Computed values

Ge3Si3N8 (space group R3)
functional: optB88-vdW
remark: doubtful: it includes the strain energy of another functional's geometry
formation energy per atom: -0.57 eV per atom

cadmium nickel hydride (Cd2NiH4) (space group #65)
functional: r2SCAN
formation energy per atom: 0.14 eV per atom

YZnIn (space group Imma)
functional: PBE
formation energy per atom: -0.37 eV per atom

Ge3SiC2 (space group P3m1)
functional: LDA
formation energy per atom: 0.38 eV per atom

Mo4S5Se3 (space group #6), Pm order with 50% unlike pairs
functional: LDA
formation energy per atom: -0.95 eV per atom

CuPt-ordered In2PAs (space group R3m)
functional: PBEsol+D3(BJ)
formation energy per atom: -0.13 eV per atom

molybdenum chromium nitride (Mo7CrN8) (space group #8)
functional: r2SCAN
remark: doubtful: it includes the strain energy of another functional's geometry
formation energy per atom: -0.50 eV per atom

Mo2S3Se (space group #25)
functional: PBE+D3(BJ)
formation energy per atom: -0.93 eV per atom

GeSSe (space group #156)
functional: PET-OMat-S+D3(BJ) (machine-learned potential)
formation energy per atom: -0.24 eV per atom

Cd4SSeTe2 (space group #6)
functional: optB88-vdW
formation energy per atom: -0.58 eV per atom

Ga2AsSb (space group #160)
functional: TPSS
remark: doubtful: it includes the strain energy of another functional's geometry
formation energy per atom: -0.20 eV per atom

ScIn3O6 (space group R3)
functional: PBEsol
formation energy per atom: -2.14 eV per atom

CaZrGe2Si2 (space group #44)
functional: PBEsol
remark: doubtful: it includes the strain energy of another functional's geometry
formation energy per atom: -0.34 eV per atom

SnGe3Se4 (space group #12)
functional: AM05
formation energy per atom: -0.27 eV per atom

tantalum molybdenum silicide (Ta2MoSi6) (space group #21)
functional: PET-OMAD-S (machine-learned potential)
formation energy per atom: -0.56 eV per atom

Ta3Co3Ge2Si (space group #174)
functional: RPBE
formation energy per atom: -0.39 eV per atom